First-principles data

Ca$_{2}$ZnF$_{6}$ (calcium zinc fluoride) (P$\bar{3}$1m) was studied in r²SCAN+rVV10, where its volume per atom equals 13.4 Å³ per atom.